| crystal | system | method | remark | core-level Al 2p3/2 binding-energy shift (relative to the substrate's own line) [eV] |
|---|---|---|---|---|
| bare α-Al2O3(0001) | surface Al atom (bonded to 5 O; 1.6 Å below the adsorbate-free surface's top heavy atom; one of 2 alike) beside intact adsorbed WOCl4, coverage 0.73 per nm² | HSE06 ΔSCF on r2SCAN+rVV10 geometries | its lab check passed, but had no case like this; partly dissociated, with a bond stretched by over 18%; at best metastable, as a reacted form is lower; a bond of the surface opens | 0.05 |